DFT results

r2SCAN+rVV10 with independent particles and HSE06's gap, at long wavelengths run on RbAuCl3 in I4/mmm, gap: HSE06, wavelength: 589, thickness: 500 finished: static refractive index in the independent-particle approximation = 3.37, static birefringence Δn (IPA) = 1.894
r2SCAN with independent particles and HSE06's gap, at long wavelengths run on ordered Na2.5Li0.5Sb in P-6m2, no. 187, gap: HSE06, wavelength: 808, thickness: 500 finished: static refractive index in the independent-particle approximation = 2.71, static birefringence Δn (IPA) = 0.019
r2SCAN+rVV10 with independent particles and HSE06's gap, at long wavelengths run on HfSe2S in P21/m, no. 11, gap: HSE06, wavelength: 589, thickness: 500 finished: static refractive index in the independent-particle approximation = 3.08, static birefringence Δn (IPA) = 0.915
r2SCAN+rVV10 with independent particles and HSE06's gap, at long wavelengths run on Cs2LiCoCl6 in P-3m1, no. 164, gap: HSE06, wavelength: 589, thickness: 500 finished: static refractive index in the independent-particle approximation = 1.80, static birefringence Δn (IPA) = 0.000
r2SCAN with independent particles and HSE06's gap, at long wavelengths run on Na4SrP2 in R-3m, no. 166, gap: HSE06, wavelength: 589, thickness: 500 finished: static refractive index in the independent-particle approximation = 2.59, static birefringence Δn (IPA) = 0.108
r2SCAN with independent particles and G0W0's gap, at long wavelengths run on In4AsP3 in I-42m, gap: G0W0, wavelength: 589, thickness: 500 finished: static refractive index in the independent-particle approximation = 3.12, static birefringence Δn (IPA) = 0.000
r2SCAN+rVV10 with independent particles and HSE06's gap, at long wavelengths run on LuWN3 in R3c, no. 161, gap: HSE06, wavelength: 589, thickness: 500 finished: static refractive index in the independent-particle approximation = 3.19, static birefringence Δn (IPA) = 0.417
r2SCAN with independent particles and HSE06's gap, at long wavelengths run on anti-Ruddlesden–Popper Ca4As2O in I4/mmm, gap: HSE06, wavelength: 589, thickness: 500 finished: static refractive index in the independent-particle approximation = 2.60, static birefringence Δn (IPA) = 0.082
r2SCAN with independent particles and HSE06's gap, at long wavelengths run on HfO2 in Pca21, gap: HSE06, wavelength: 589, thickness: 500 finished: static refractive index in the independent-particle approximation = 2.09, static birefringence Δn (IPA) = 0.046; vs experiment: HfO2 (phase not stated): refractive index 1.95 (infrared)